First-principles data

amorphous InGaZnO4 (cooled at 3 K/ps), Ga atom (bonded to 4 O; 2.43 Å from the defect) at interstitial H (charge -1; as a hydroxyl; nearest metals Ga at 2.4 Å, Ga at 2.4 Å, In at 2.6 Å, In at 2.7 Å and In at 2.9 Å) / HSE06 on r2SCAN geometries (remark: such values missed their lab check; a learned potential made the glass; metals trap two of the electrons, and in HSE06 such forms are almost never as stable as charge +1) / C_Q(⁷¹Ga): 6.9 MHz
am-Ga2O3, Ga atom (bonded to 4 O at 1.80 to 1.88 Å), defect-free, quenched sample 3 / r2SCAN with semicore states (remark: such values missed their lab check; a learned potential made the glass) / C_Q(⁷¹Ga): -20.4 MHz